At the rev-vdW-DF2 level, Al(CH3CH(CH2)CH3)(Me-amd) adsorbed on Al/Ir-terminated IrAl(110) (Me-amd: N,N'-dimethylacetamidinate) shows a shortest Al–Ir bond length between adsorbate and surface of 2.44 angstrom, a minimum Al(ads)-Al(surf) bond distance of 2.92 angstrom, a shortest N–Al bond length between adsorbate and surface of 2.13 angstrom, a maximum Al-C bond length within the adsorbate of 2.44 angstrom, a longest carbon-carbon bond length in the adsorbate of 1.53 angstrom and an intra-adsorbate C–H bond length of 1.15 angstrom.
At the vdW-DF2 level, Al(NMe2)3 adsorbed on bare Ir(111) (molecularly adsorbed at 0.98 per nm²) shows a shortest bond from adsorbate Al to surface Ir of 2.57 angstrom.